{"compound": "TiTeH2", "space_group": "R-3m", "method": "rVV10", "remark": "without LO-TO splitting", "highest phonon wavenumber at q = 0 (without LO–TO splitting) [cm^-1]": 1223}
{"compound": "LaPtSb", "space_group": "P3m1", "method": "PET-MAD-S 1.6 (machine-learned potential)", "remark": "doubtful; without LO-TO splitting", "highest phonon wavenumber at q = 0 (without LO–TO splitting) [cm^-1]": 184}
{"compound": "Ga2AlPAs2", "space_group": "I-4m2", "system": "pressurized to 2 GPa", "method": "GGA-PBEsol", "remark": "without LO-TO splitting", "highest phonon wavenumber at q = 0 (without LO–TO splitting) [cm^-1]": 397}
{"compound": "Nb10SnPb", "space_group": "C2/m", "system": "uniaxial strain ∥ [100]: -1.5%", "method": "GGA-PBEsol", "remark": "without LO-TO splitting", "highest phonon wavenumber at q = 0 (without LO–TO splitting) [cm^-1]": 252}
{"compound": "InAl3Sb4", "space_group": "Amm2", "method": "GGA-PBEsol", "remark": "without LO-TO splitting", "highest phonon wavenumber at q = 0 (without LO–TO splitting) [cm^-1]": 321}
{"compound": "Ga3AlBP5", "space_group": "R3m", "system": "uniaxial strain ∥ [11-20]: -2.25%", "method": "r²SCAN", "remark": "without LO-TO splitting", "highest phonon wavenumber at q = 0 (without LO–TO splitting) [cm^-1]": 710}
{"compound": "Al2SiTe", "space_group": "I-42d", "system": "sheared by +0.75% between the [001] and [100] axes", "method": "GGA-PBEsol", "remark": "without LO-TO splitting", "highest phonon wavenumber at q = 0 (without LO–TO splitting) [cm^-1]": 464}
{"compound": "B4N3P", "space_group": "Cm", "method": "GGA-PBEsol", "remark": "without LO-TO splitting", "highest phonon wavenumber at q = 0 (without LO–TO splitting) [cm^-1]": 1056}
{"compound": "NiGa2Se4", "space_group": "P-42m", "method": "r²SCAN", "remark": "doubtful: the run may have ended in a false, metastable or unconverged electronic or spin state; without LO-TO splitting", "highest phonon wavenumber at q = 0 (without LO–TO splitting) [cm^-1]": 273}
{"compound": "TiGaSi", "space_group": "Cmcm", "system": "pressurized to 9 GPa", "method": "HSE", "remark": "without LO-TO splitting", "highest phonon wavenumber at q = 0 (without LO–TO splitting) [cm^-1]": 436}
{"compound": "Ru3Mo3N4", "space_group": "P4mm", "method": "PET-OMat-S (machine-learned potential)", "remark": "without LO-TO splitting", "highest phonon wavenumber at q = 0 (without LO–TO splitting) [cm^-1]": 540}
{"compound": "chalcopyrite ZnSnP2", "system": "(001) plane strained biaxially by +2%", "method": "GGA-PBEsol", "remark": "without LO-TO splitting", "highest phonon wavenumber at q = 0 (without LO–TO splitting) [cm^-1]": 341}
{"compound": "Ba4PbO5", "space_group": "I4", "method": "r²SCAN", "remark": "without LO-TO splitting", "highest phonon wavenumber at q = 0 (without LO–TO splitting) [cm^-1]": 406}
{"compound": "SnCd3SSe3", "space_group": "R3m", "system": "pressurized to 0.5 GPa", "method": "GGA-PBEsol", "remark": "without LO-TO splitting", "highest phonon wavenumber at q = 0 (without LO–TO splitting) [cm^-1]": 215}
{"compound": "MgZnTe2", "space_group": "I-42d", "system": "+0.5% biaxial strain in the (110) plane", "method": "HSEsol+SOC", "remark": "without LO-TO splitting", "highest phonon wavenumber at q = 0 (without LO–TO splitting) [cm^-1]": 262}
{"compound": "Pd4Ni", "space_group": "I4/mmm", "system": "+2% axial strain along [110] at fixed cross-section", "method": "MEAM (force field)", "remark": "without LO-TO splitting", "highest phonon wavenumber at q = 0 (without LO–TO splitting) [cm^-1]": 216}
{"compound": "Ta4NiAl", "space_group": "I422", "method": "EAM (force field)", "remark": "without LO-TO splitting", "highest phonon wavenumber at q = 0 (without LO–TO splitting) [cm^-1]": 360}
{"compound": "MgCd4Se5", "space_group": "R3m", "system": "(0001) plane strained biaxially by +2.4%", "method": "GGA-PBEsol", "remark": "without LO-TO splitting", "highest phonon wavenumber at q = 0 (without LO–TO splitting) [cm^-1]": 287}
{"compound": "TlGaSSe", "space_group": "C2/m", "system": "uniaxial strain ∥ [100]: -1.5%", "method": "rVV10", "remark": "without LO-TO splitting", "highest phonon wavenumber at q = 0 (without LO–TO splitting) [cm^-1]": 290}
{"compound": "Mg6Rh2Pd", "space_group": "P-3m1", "method": "GGA-PBEsol", "remark": "without LO-TO splitting", "highest phonon wavenumber at q = 0 (without LO–TO splitting) [cm^-1]": 332}
{"compound": "LuSbSe", "space_group": "I4/mmm", "method": "GGA-PBEsol", "remark": "without LO-TO splitting", "highest phonon wavenumber at q = 0 (without LO–TO splitting) [cm^-1]": 169}
{"compound": "cubic antiperovskite Ca3GeO", "system": "pressurized to 8 GPa", "method": "GGA-PBEsol", "remark": "without LO-TO splitting", "highest phonon wavenumber at q = 0 (without LO–TO splitting) [cm^-1]": 430}
{"compound": "Cd2Sn2AsBiSb2", "space_group": "C2", "method": "GGA-PBEsol", "remark": "without LO-TO splitting", "highest phonon wavenumber at q = 0 (without LO–TO splitting) [cm^-1]": 203}
{"compound": "eta-AuSn4", "space_group": "Ccce", "system": "uniaxial strain ∥ [100]: +1.5%", "method": "r²SCAN", "remark": "without LO-TO splitting", "highest phonon wavenumber at q = 0 (without LO–TO splitting) [cm^-1]": 135}